First-principles data

compound; space group; case; method; remark; electron effective mass m* [mₑ]
SnZrGe2O8; #25; -; DFT (PBE); -; 0.23
Pb2HfTiO6; #225; -; DFT (PBEsol); doubtful; 0.76
hexagonal GeO2; -; +2% biaxial strain parallel to (10-10); DFT (PBE); -; 0.43
thortveitite-type Mg2As2O7; -; uniaxial strain ∥ [100]: -2%; WC; -; 0.39
ScInAlN3; #156; (10-10) plane strained biaxially by -2.25%, remaining dimensions unchanged; DFT (PBE); -; 0.53
PbZn5S6; #156; -; DFT (PBE); -; 0.98
ZrTi3O8; #10; +1.5% biaxial strain parallel to (100); GFN1-xTB (tight binding); -; 1.65
BaCaTi2O6; Cmcm; -; DFT (PBEsol); -; 0.60
BaPbTi2O6; #25; +3% biaxial strain parallel to (001); DFT (PBE); doubtful; 0.74
Sc3BN4; #6; at a pressure of 6 GPa; optB86b-vdW; -; 0.87
ScInO3; #161; -; RPBE; -; 0.40
AuInCl4; #12; at a pressure of 0.5 GPa; LDA (VWN); -; 0.39
Li8PbO6; #148; uniaxial strain ∥ [0001]: +0.8%; DFT (r2SCAN); -; 0.70
CsGeI2Br; C2; -; DFT (PBE); doubtful; 0.19
CuGaSSe; Cc; -1.2% biaxial strain in the (100) plane; DFT (PBE); -; 0.07
SnSi4C5; Cm; +0.5% uniaxial strain along [010]; GFN1-xTB (tight binding); doubtful; 0.42
YScGaN3; Imm2; -; DFT (LDA); -; 0.33
CdZn3Se2Te2; #6; at a pressure of 0.5 GPa; DFT (PBEsol); -; 0.07
Al7Ga2P3As6; #8; -4.5% [100] uniaxial strain, lateral dimensions fixed; DFT (PBEsol); -; 0.32
Hf2SnPtS8; #10; uniaxial strain ∥ [100]: -0.8%; PBE+D3(BJ); -; 0.48
Ga2AlAs3; #115; -; DFT (PBEsol); -; 0.05
BaPbSn2O6; #123; -; DFT (PBEsol); -; 0.23
B3NP2; #156; uniaxial strain ∥ [11-20]: -0.75%; GFN1-xTB (tight binding); -; 0.50
ScPO4; #82; -; DFT (PBEsol); doubtful; 5.44